Computed values

* single N2 molecule on freestanding graphene with a pore formed by removing two fused rings (ten carbons) and capping each of the 8 edge atoms with one H: transition-state theory on rev-vdW-DF2 on r²SCAN+rVV10 geometries (remark: not checked against measurements; rough, by a factor of ten or more; no tunnelling) log10 k (through-sheet barrier-crossing rate k in s⁻¹ per opening, from gas at 1 bar, 25 °C) 2.3, log10 k (through-sheet barrier-crossing rate k in s⁻¹ per opening, from gas at 1 bar, 400 °C) 4.7
* one Ne atom on free-standing graphene with a divacancy whose 4 rim atoms are replaced by O: transition-state theory on rev-vdW-DF2 on r²SCAN+rVV10 geometries (remark: not checked against measurements; rough, by a factor of ten or more; no tunnelling) log10 k (through-sheet barrier-crossing rate k in s⁻¹ per opening, from gas at 1 bar, 25 °C) -40.0, log10 k (through-sheet barrier-crossing rate k in s⁻¹ per opening, from gas at 1 bar, 400 °C) -14.4